Calculated properties

According to MN15, ordered Mg₀.₅Cd₀.₅Te in P1, no. 1 (Cm site ordering, fraction of unlike pairs = 58%) has a calculated energy band gap of 3.18 eV.